* (SF3)(AsF6) (space group #173): PBE+D3 formation energy -1.9 eV/atom
* Ge3As3Te2 (space group #166): r2SCAN+rVV10 formation energy 0.0 eV/atom